Formula  Space group  System  Functional  Remark  Result
unpassivated, adsorbate-free Si(001) surface, 2×1  -  reaction GeH3CH3(g) → GeH2CH3* + H* (dissociative adsorption) at the two atoms of one dimer (bare Si and bare Si), periodic surface cell, 2.36 nm²  transition-state theory on RPBE//r2SCAN+rVV10  r2SCAN+rVV10 missed its lab check on barriers  log10 of the rate of crossing the barrier in s⁻¹ (from the gas at 1 Torr, per free site, 400 °C) -0.4; log10 of the rate of crossing the barrier in s⁻¹ (from the gas at 1 Torr, per free site, 600 °C) 0.1; log10 of the rate of crossing the barrier in s⁻¹ (from the gas at 1 Torr, per free site, 800 °C) 0.5; log10 of the rate of crossing the barrier in s⁻¹ (from the gas at 1 Torr, per free site, 1000 °C) 0.8
gaseous Ru(CO)2(PMe3)  -  name: dicarbonyl(trimethylphosphine)ruthenium  binary-encounter-Bethe (BEB) theory on Hartree-Fock orbitals with an ωB97M-V threshold  not checked against measurements; Hartree-Fock's electronic state may differ from DFT's  electron-impact ionization rate coefficient (Maxwellian electrons, kT = 2 eV) 1.6e-15 m³/s; electron-impact ionization rate coefficient (Maxwellian electrons, kT = 3 eV) 8e-15 m³/s; electron-impact ionization rate coefficient (Maxwellian electrons, kT = 5 eV) 3.8e-14 m³/s; electron-impact ionization rate coefficient (Maxwellian electrons, kT = 10 eV) 1.7e-13 m³/s
Al  Fm-3m, #225  cleavage fracture on a (111) plane decorated with Mg_Al substitutional defects, Mg coverage 3.63 atoms nm⁻² or 1 per 4 primitive 1×1 cells, no net cell charge, cleavage through a 2.30 Å interlayer gap  RPBE on rescaled r2SCAN geometries  not checked against measurements  change in the rigid work of separation per Mg atom (from the pure crystal's) -0.21 eV; peak traction (in rigid separation, estimated at r2SCAN's peak opening) 9.97 GPa; relative change in the peak traction (from the pure crystal's, estimated at r2SCAN's peak opening) -7.8 %
transfer of C6H6 from adsorbed Mo(C6H6) to the Mo(111) surface, leaving a Mo adatom  -  -  rev-vdW-DF2  this method puts whole depositions too far uphill  reaction energy (each species adsorbed separately) 0.44 eV
amorphous In-Ga oxide (In:Ga = 3:1)  -  O atom (neighbours In at 2.04 Å (which has 5 O), In at 2.11 Å (6 O), In at 2.12 Å (6 O); 2.55 Å from the defect) at an O vacancy holding one H (charge -1; as H on metal; the missing O was bonded to 1 In and 2 Ga; nearest metals Ga at 1.7 Å, Ga at 1.9 Å, In at 2.0 Å, In at 3.2 Å and Ga at 3.2 Å)  r²SCAN  not checked against measurements; a learned potential made the glass; it may ionize in a larger cell; metals trap two of the electrons, and in HSE06 such forms are almost never as stable as charge +1; without the cell's charged background, about 0.2 eV higher per unit of positive charge; with the core hole its sign may differ  initial-state O 1s binding-energy shift (relative to its element's mean in the defect-free film) -0.24 eV; initial-state O 1s binding-energy shift (relative to the same atom without the defect) -0.69 eV
MoI3/MoSi2(10-11) (hexagonal phase, Si termination)  -  -  rev-vdW-DF2  this method missed its lab check; the surface itself rearranges; some starts fell apart, so it may be short-lived  adsorption energy (negative if bound) -4.46 eV; formation energy (against Mo(s), HI(g) and H2(g)) -3.58 eV
clean (-111) surface of monoclinic HfO2  -  ordered monolayer of the thiol C12H10S (R-SH → RS* + H*, R = biphenyl-4-yl, H* on a surface anion), 2.29 × 10¹⁴ molecules/cm², 1 per cell  r2SCAN+rVV10 on rev-vdW-DF2 geometries  not checked against measurements  reaction energy per molecule (from the uncoated surface and the gas, negative if favourable) -2.63 eV
baddeleyite (ZrO2)  -  Fe replacing Zr (Fe(Zr))  DD-RSH-CAM  this method missed its lab check on levels  zero phonon line (hole capture at charge -2) 4.45 eV; relaxation energy (hole capture at charge -2) 1.09 eV; mean phonon energy (hole capture at charge -2) 71 meV; lower bound on the Huang Rhys factor (hole capture at charge -2) 15.3; classical barrier to nonradiative capture (hole capture at charge -2) 2.58 eV; emission peak if radiative (hole capture at charge -2) 3.36 eV
C  Fd-3m  O on C's site next to a vacancy of C, charge -1, spin 3/2, about Cs symmetry  r2SCAN on HSE06 geometries  the ground state is unsure  net spin on all the C atoms 2.87 electrons; net spin on all the O atoms 0.13 electrons
gaseous InMeI  -  name: iodo(methyl)indium  ωB97X-D3(BJ)  -  Hirshfeld charge on the In atom 0.38 e; Hirshfeld charge on the methyl ligand -0.13 e; Hirshfeld charge on the I atom -0.25 e; Hirshfeld spin population on the In atom 0.63; Hirshfeld spin population on the methyl ligand 0.23; Hirshfeld spin population on the I atom 0.14
the gas-phase dissociative electron attachment e⁻ + FeI2(CO)4 → FeI2(CO)3⁻ + CO  -  -  B2GP-PLYP-D3(BJ)//ωB97X-D3(BJ)  not checked against measurements  thermochemical threshold energy at 0 K -2.59 eV
single Mo atom on freestanding 1H-TaS2 monolayer with one S vacancy in the top S layer  -  at the site where it settles coming from above  rev-vdW-DF2  the same calculation in r2SCAN+rVV10 missed its lab check  height above the sheet's mid-plane 1.88 Å
β-Si3N4(0001) slab terminated by 6.0 NH2 and 6.0 NH per square nanometer of surface  -  C atom (bonded to 2 H, C and Zn; one of 2 alike) of intact adsorbed ZnEt2, coverage = 0.67/nm2  PBEsol ΔSCF on r2SCAN+rVV10 geometries  its lab check passed, but had no case like this  core-level C 1s binding energy (from the vacuum level of the adsorbate-free surface, calibrated to one measured line) 287.37 eV
wurtzite AlN with Zn on 25% of the cation sites and Mo on 8.33% of the cation sites  -  stress-free, one quasi-random Al32Zn12Mo4N48 cell  LDA  not checked against measurements  lattice constant a 3.145 Å; lattice constant c 5.036 Å
OH-terminated α-cristobalite SiO2(101) with 4.9 single Si-OH groups per nm²  -  band of the rock of CH3 bonded to N (the 2nd highest in wavenumber of 3 such; one mode per cell) at the reacting site after the step O-H* + Mo(NtBu)2(NMe2)2 → O-Mo(NtBu)2(NMe2)* + HNMe2, supercell cross-section 1.6 nm²  PBEsol  not checked against measurements; the product may have lower forms; rough, from few k-points  infrared intensity (per cell, summed over both in-plane directions) 2.5 km/mol
Al3Nb  I4/mmm, #139  randomly located aluminum vacancy defects (V_Al), DO22 structure, 6.2 defects/100 lattice sites = 8% of Al positions  PBEsol  -  density of states at the Fermi level 0.49 states/(eV atom)
the gas-phase reaction Se(OEt)2 → Se(OEt) + OEt  -  -  a collision-limit estimate on ωB97M-V//PBE0-D3(BJ)  not checked against measurements  log10 of an upper bound on the high-pressure rate constant in s⁻¹ (200 °C) -5.6; log10 of an upper bound on the high-pressure rate constant in s⁻¹ (300 °C) -1.1; log10 of an upper bound on the high-pressure rate constant in s⁻¹ (400 °C) 2.1
gas-phase ion-pair formation e⁻ + MoCp(allyl)(CO)2 → Mo(allyl)(CO)2⁺ + Cp⁻ + e⁻  -  -  r2SCAN-D4//ωB97X-D3(BJ)  not checked against measurements  thermochemical threshold energy at 0 K 9.72 eV
NiSi  Pnma  Au migration by the vacancy mechanism, on Si's site, paired with a vacancy of Si, axes b < a < c  optB86b-vdW on r2SCAN geometries  the same calculation in r2SCAN missed its lab check  activation energy of diffusion at a fixed vacancy concentration 1.39 eV
C2H5 adsorbed on Rh(111)  -  -  rev-vdW-DF2  this method missed its lab check  formation energy (against CH4(g) and H2(g)) 0.95 eV
cleavage of the MnBr–CO bond in gas-phase MnBr(CO)  -  -  r2SCAN-D4//ωB97X-D3(BJ)  not checked against measurements  bond dissociation energy at 0 K 0.95 eV
clean (110) surface of tungsten  -  surface W atom (bonded to H and 10 W, and to C and Ga of the adsorbate; level with the adsorbate-free surface's top heavy atom) beside reacted GaEt3 (split into C4H10Ga (on W) and C2H5 (on W)), coverage = 0.88/nm2  PBEsol ΔSCF on r2SCAN+rVV10 geometries  its lab check passed, but had no case like this; other products may be lower  core-level W 4f7/2 binding energy (from the Fermi level, calibrated to one measured line) 31.29 eV; core-level W 4f7/2 binding-energy shift (relative to the substrate's own line) -0.10 eV
c-In2O3  -  Ga replacing In (Ga(In)), charge 0, on the In site with 6 O at 2.18 Å, atom: O with 1 Ga at 2.05 Å and 3 In at 2.15 to 2.23 Å, 2.0 Å from the defect  PBEsol ΔSCF on r2SCAN geometries  such values missed their lab check  core-level O 1s binding-energy shift (relative to the perfect crystal) -0.05 eV
GaAs  -  Zn interstitial (Zn(i)), 1×10²⁰ cm⁻³ of defects in the +2 charge state, neglecting phonon-carrier scattering  r2SCAN + T-matrix and Boltzmann transport  this method missed its lab check on dopants that give free carriers; the defect's scattering is probably a little low  lattice thermal conductivity at 200 K 33.6 W/(m K); lattice thermal conductivity at 400 K 19.2 W/(m K); lattice thermal conductivity at 600 K 13.5 W/(m K)